SrHg(100)/NaCl(100) interface, lattice match 2 by r²SCAN+rVV10 with HSE06 band edges (remark: this method failed a lab check: a barrier's change between two metals on one substrate) -> electron barrier 2.40 eV, hole barrier 4.28 eV
film of Au(100) on TiAlN2(001) [rock salt (100)], lattice match 2 by r²SCAN+rVV10 -> work of separation 2.28 J/m², shortest distance across 2.68 Å, contact potential 3.53 eV
Cu2SnS3(010)/cubic ZnS(110) interface by r²SCAN+rVV10 with HSE06 band edges -> valence offset (film less substrate) 1.51 eV, conduction offset (film less substrate) -1.29 eV
Fm-3m Au(111) on R-3 CaPtF6(01-12) by r²SCAN+rVV10 with HSE06 band edges (remark: this method failed a lab check: a barrier's change between two metals on one substrate) -> electron barrier 0.782 eV, hole barrier 3.86 eV
Zn0.625Cd0.375S0.5625Se0.4375–AlAs0.6875P0.3125 heterointerface, (110) orientation, at the in-plane lattice constant of GaAs by HSE06 + spin-orbit coupling (remark: this method failed a lab check: barrier for electrons) -> electron barrier from the first layer into the second 0.376 eV
film of Au(111) on CdZnTe2(100) [zincblende (110)] by r²SCAN+rVV10 (remark: this method failed a lab check: work of separation) -> work of separation 0.924 J/m²
GaPO4(10-10)/ZnPtF6(01-12) interface by r²SCAN+rVV10 with HSE06 band edges -> valence offset (film less substrate) -0.761 eV, conduction offset (film less substrate) 1.68 eV
1L SnSe supported on Td-MoTe2 by r²SCAN+rVV10 with HSE06 band edges (remark: this method failed a lab check: a barrier's change between two contacts, against spectra) -> electron barrier 1.36 eV, hole barrier 0.184 eV